crystal  symmetry  system  method  remark  result
H_i near the SiO2/Al0.25Ga0.75N interfaces (polar faces of Al0.25Ga0.75N)  -  1.5 Å into the amorphous SiO2 from interface 1, the metal face, (0001), of Al0.25Ga0.75N against SiO2, bonded to 1 N at charge +1, bonded to 1 Al at charge -1, Fermi level at the VBM of Al0.25Ga0.75N, against H2 molecules  hybrid DFT (HSE06)  one site in one model; not checked against measurements  ΔEf, charge state -1 3.11 eV
reaction Ir(EtCp)(chd)* → Ir(cyclo[CH2CHCHCHCHCH])(EtCp)* + H* on Ir(111) precovered with 3.7 NH per nm²  -  1.61 nm² cell, chd: 1,3-cyclohexadiene  r2SCAN+rVV10//rev-vdW-DF2  the same calculation in rev-vdW-DF2 missed its lab check on clean surfaces' barriers; the layer has a lower arrangement that the search missed; the search may have missed a lower arrangement of the layer  activation energy from the adsorbed reactant 0.93 eV
gaseous Co(tmeda)  -  name: (tetramethylethylenediamine)cobalt  G0W0@ωB97X-D3(BJ)//ωB97X-D3(BJ)  not checked against measurements; a ground state's spin is unsure  IE of occupied level 25, numbered from the top with degenerate levels merged 20.6 eV; IE of occupied level 26, numbered from the top with degenerate levels merged 22.1 eV; IE of occupied level 27, numbered from the top with degenerate levels merged 23.3 eV; IE of occupied level 28, numbered from the top with degenerate levels merged 24.6 eV; IE of occupied level 29, numbered from the top with degenerate levels merged 28.8 eV; IE of occupied level 30, numbered from the top with degenerate levels merged 29.4 eV
NH/TiN(111) (1 ML, bulk-continuation N sites)  -  O atom (in C9H21O3Ti; bonded to C and Ti; accepting an H bond from N; one of 3 alike) of the adsorbed product of the step N-H* + Ti(OiPr)4 → N-Ti(OiPr)3* + iPrOH, coverage 1.08 per nm²  r2SCAN on r2SCAN+rVV10 geometries  an idealized termination; the product may have lower forms  ground-state q_Bader(O) -1.18 e
interstitial Cl in amorphous InGaZnO4 of low density (5.24 g/cm³)  -  at a site where it rests at charge -1 as a chloride ion, with Cl bonded to Zn at 2.39 Å, In at 2.79 Å, Fermi level at the conduction band minimum, against ½Cl2  HSE06 (relaxed in HSE06)  a learned potential made the glass; not checked against measurements; one site in one model  ΔEf (charge -1) -1.59 eV
CH2C(CH)O adsorbed on the Al/Ru termination of RuAl(110)  -  -  r2SCAN+rVV10//rev-vdW-DF2  the same calculation in rev-vdW-DF2 missed its lab check; the slab's lower magnetic state isn't used  E_form (ref. CH4(g), H2O(g), H2(g)) 2.86 eV
HfSiO4  I41/amd  B on Si's site next to N on O's site, charge +3, spin 1/2, about C1 symmetry, nucleus: O with 1 Si at 1.63 Å and 2 Hf at 2.10 to 2.39 Å, 2.81 Å from the atom with the most spin  hybrid DFT (HSE06)  -  isotropic part of the ¹⁷O hyperfine tensor -5.64 MHz; anisotropic ¹⁷O hyperfine coupling constant b (A∥ = a + 2b) -2.40 MHz; ¹⁷O quadrupole coupling constant -3.02 MHz; asymmetry parameter η 0.86; net unpaired spin inside the atomic Voronoi polyhedron 0.014 electrons; spin-up minus spin-down s occupation in the atom's PAW sphere 0.001 electrons
2H-tungsten diselenide  -  Cl_Se-Mo_W complex, 2H polytype, at the measured lattice, charge +1, atom: Mo with 1 Cl at 2.47 Å and 5 Se at 2.52 to 2.53 Å, part of the defect  r2SCAN ΔSCF  such values missed their lab check, which had only other elements  ΔEB(Mo 3d) relative to Mo_W (q = 0) 0.61 eV; initial-state contribution to the Mo 3d core-level shift relative to substitutional Mo on the W site in charge state 0 0.64 eV; final-state contribution to the Mo 3d core-level shift relative to Mo on the W site in charge state 0 -0.03 eV